- La6RhCo [R-3], Ru substituting for Rh, 1 in 4: HSEsol near-Fermi-level density of states (DOS, window half-width ≈ 0.4 eV) 0.849 states/eV per atom
- manganese aluminum (MnAl) [Pm-3m]: DFT-LDA near-Fermi-level density of states (DOS, window half-width ≈ 0.4 eV) 1.014 states/eV per atom, electron spin polarization in an energy window around EF -75.51 %, largest atomic spin magnetic moment 1.697 Bohr magnetons, magnetocrystalline anisotropy K per atom (K > 0 for an easy axis) 0.000 meV atom⁻¹, MAE per unit volume (positive for easy-axis anisotropy) 0.000 MJ/m³, element-resolved orbital moment for the most magnetic element 0.054 Bohr magnetons; vs measured: MnAl (L1_0, P4/mmm): magnetic anisotropy constant 1.7 MJ/m³ (298 K); MnAl (τ, P4/mmm): ordered moment 1.94 μB (for Mn)
- CaYPd6 [P-6m2]: SCAN+rVV10 near-Fermi-level density of states (DOS, window half-width ≈ 0.4 eV) 0.751 states/eV per atom
- Ba2MgAg3Sn4 [C222]: rVV10 near-Fermi-level density of states (DOS, window half-width ≈ 0.4 eV) 0.431 states/eV per atom
- Zr4N3 [P-1], O_N (site 1 of 2), 1 in every 12 substituted: r2SCAN meta-GGA near-Fermi-level density of states (DOS, window half-width ≈ 0.4 eV) 0.383 states/eV per atom
- epsilon-titanium monoxide, Ag_Ti (3-fold site), 1 in every 18 substituted: DFT (PBEsol) near-Fermi-level density of states (DOS, window half-width ≈ 0.4 eV) 0.279 states/eV per atom
- LaRhGa6 [P4/mmm], V_Ga (q = 0) (5-fold site), calculated in a cell of 32 atoms: HSE12s near-Fermi-level density of states (DOS, window half-width ≈ 0.4 eV) 0.298 states/eV per atom
- Sb3AsTe3 [C2/m], V_Sb (q = 0) (site 1 of 3), calculated in a cell of 42 atoms: DFT-LDA near-Fermi-level density of states (DOS, window half-width ≈ 0.4 eV) 0.245 states/eV per atom